{"compound": "baddeleyite-type hafnium oxide", "system": "substitutional Cu impurity at the Hf site, charge -2, spin 1/2, about C1 symmetry, nucleus: O with 1 Cu at 1.93 Å and 2 Hf at 2.01 to 2.08 Å, 1.93 Å from the atom with the most spin", "method": "r2SCAN on HSE06 geometries", "CQ(¹⁷O) [MHz]": -2.43, "spin-up minus spin-down electron count in the atom's Voronoi cell [electrons]": 0.085}